Calculated properties

Q: What does RPA@r2SCAN give for BeCdO₂ (P4̄m2, no. 115)?
A: The energy relative to the Pmn21 structure is 92.05 meV/atom.